Calculated properties

F-43m AlP with [Mg_Al] = 1.5×10²¹ cm⁻³ (6.25% of Al sites), periodic array of neutral dopants, at the undoped r2SCAN lattice, no spin-orbit coupling
functional: LAK on r2SCAN geometries
remark: not checked against measurements
energy difference between the valence band edge and the Fermi level (Ev − EF): 0.159 eV
E_CBM − EF: 2.520 eV

GaP (F-43m) with Si on 6.25% of the P sites (1.5×10²¹ cm⁻³), periodic array of neutral dopants, at the undoped r2SCAN lattice, no spin-orbit coupling
functional: HSE06 on r2SCAN geometries
remark: not checked against measurements
energy of the VBM above the Fermi level for the undoped host at the same hole concentration, assuming rigid bands: 0.341 eV
g(EF) of the undoped host in the rigid-band model at equal hole concentration: 7.1e+21 per eV per cm³

crystalline GaAlAs2 (P-4m2) with 3.4×10²⁰ cm⁻³ of Zn impurities at 3.12% Ga-site occupancy, ordered alloy, periodic array of neutral dopants, at the undoped r2SCAN lattice, no spin-orbit coupling
functional: TASK on r2SCAN geometries
remark: not checked against measurements
energy difference between the valence band edge and the Fermi level (Ev − EF): 0.121 eV
E_CBM − EF: 2.096 eV

hexagonal 2H-MoS2 (P63/mmc) with S sites 2.08% occupied by N (7.7×10²⁰ dopants/cm³), bulk layered crystal, periodic array of neutral dopants, at the undoped r2SCAN+rVV10 lattice, no spin-orbit coupling
functional: TASK on r2SCAN+rVV10 geometries
remark: not checked against measurements
energy of the VBM above the Fermi level for the undoped host at the same hole concentration, assuming rigid bands: 0.400 eV
g(EF) of the undoped host in the rigid-band model at equal hole concentration: 3.2e+21 per eV per cm³

F-43m AlSb with [Zn_Al] = 1.1×10²¹ cm⁻³ (6.25% of Al sites), periodic array of neutral dopants, at the undoped r2SCAN+rVV10 lattice, no spin-orbit coupling
functional: HSE06 on r2SCAN geometries
remark: not checked against measurements
εv − εF for the undoped host with a jellium background at matched hole concentration: 0.280 eV

F-43m AlSb with [Ge_Sb] = 1.1×10²¹ cm⁻³ (6.25% of Sb sites), periodic array of neutral dopants, at the undoped r2SCAN+rVV10 lattice, no spin-orbit coupling
functional: TASK on r2SCAN geometries
remark: not checked against measurements
energy of the VBM above the Fermi level for the undoped host at the same hole concentration, assuming rigid bands: 0.283 eV
g(EF) of the undoped host in the rigid-band model at equal hole concentration: 5.9e+21 per eV per cm³

crystalline GaAlAs2 (P-4m2) with 3.4×10²⁰ cm⁻³ of Mg impurities at 3.12% Al-site occupancy, ordered alloy, periodic array of neutral dopants, at the undoped r2SCAN lattice, no spin-orbit coupling
functional: TASK on r2SCAN geometries
remark: not checked against measurements
energy difference between the valence band edge and the Fermi level (Ev − EF): 0.118 eV
E_CBM − EF: 2.082 eV

GaP (F-43m) with Ge on 6.25% of the P sites (1.5×10²¹ cm⁻³), periodic array of neutral dopants, at the undoped r2SCAN lattice, no spin-orbit coupling
functional: HSE06 on r2SCAN geometries
remark: not checked against measurements
energy difference between the valence band edge and the Fermi level (Ev − EF): 0.278 eV
E_CBM − EF: 2.273 eV

InAlP2 (P-4m2) with Zn on 12.5% of the In sites (1.4×10²¹ cm⁻³), ordered alloy, periodic array of neutral dopants, at the undoped r2SCAN lattice, no spin-orbit coupling
functional: LAK on r2SCAN geometries
remark: not checked against measurements
energy of the VBM above the Fermi level for the undoped host at the same hole concentration, assuming rigid bands: 0.282 eV
g(EF) of the undoped host in the rigid-band model at equal hole concentration: 9.7e+21 per eV per cm³

crystalline germanium (Fd-3m) with 6.8×10²⁰ cm⁻³ of cadmium impurities occupying 1.56% of the lattice sites, periodic array of neutral dopants, at the undoped r2SCAN lattice, no spin-orbit coupling, conduction band edge taken at L
functional: r²SCAN
remark: not checked against measurements
energy of the VBM above the Fermi level for the undoped host at the same hole concentration, assuming rigid bands: 0.495 eV
g(EF) of the undoped host in the rigid-band model at equal hole concentration: 4.8e+21 per eV per cm³

GaP (F-43m) with Zn on 6.25% of the Ga sites (1.5×10²¹ cm⁻³), periodic array of neutral dopants, at the undoped r2SCAN lattice, no spin-orbit coupling
functional: HSE06 on r2SCAN geometries
remark: not checked against measurements
εv − εF for the undoped host with a jellium background at matched hole concentration: 0.346 eV

F-43m AlAs with [Ge_As] = 1.4×10²¹ cm⁻³ (6.25% of As sites), periodic array of neutral dopants, at the undoped r2SCAN lattice, no spin-orbit coupling
functional: HSE06 on r2SCAN geometries
remark: not checked against measurements
energy of the VBM above the Fermi level for the undoped host at the same hole concentration, assuming rigid bands: 0.238 eV
g(EF) of the undoped host in the rigid-band model at equal hole concentration: 8.6e+21 per eV per cm³

F-43m CdTe containing 4.5×10²⁰ cm⁻³ of Cu_Cd defects (3.12% of Cd sites), periodic array of neutral dopants, at the undoped r2SCAN+rVV10 lattice, no spin-orbit coupling
functional: r²SCAN
remark: not checked against measurements
energy difference between the valence band edge and the Fermi level (Ev − EF): 0.099 eV
E_CBM − EF: 1.208 eV

GaAlAs2 (P-4m2) with C on 3.12% of the As sites (6.8×10²⁰ cm⁻³), ordered alloy, periodic array of neutral dopants, at the undoped r2SCAN lattice, no spin-orbit coupling
functional: TASK on r2SCAN geometries
remark: not checked against measurements
energy difference between the valence band edge and the Fermi level (Ev − EF): 0.183 eV
E_CBM − EF: 2.139 eV

hexagonal 2H-MoTe2 (P63/mmc) with Te sites 1.56% occupied by As (4.1×10²⁰ dopants/cm³), bulk layered crystal, periodic array of neutral dopants, at the undoped r2SCAN+rVV10 lattice, no spin-orbit coupling
functional: r2SCAN on r2SCAN+rVV10 geometries
remark: not checked against measurements
energy of the VBM above the Fermi level for the undoped host at the same hole concentration, assuming rigid bands: 0.121 eV
g(EF) of the undoped host in the rigid-band model at equal hole concentration: 7.3e+21 per eV per cm³

hexagonal 2H-MoS2 (P63/mmc) with S sites 1.56% occupied by N (5.8×10²⁰ dopants/cm³), bulk layered crystal, periodic array of neutral dopants, at the undoped r2SCAN+rVV10 lattice, no spin-orbit coupling
functional: r2SCAN on r2SCAN+rVV10 geometries
remark: not checked against measurements
energy difference between the valence band edge and the Fermi level (Ev − EF): 0.231 eV
E_CBM − EF: 1.174 eV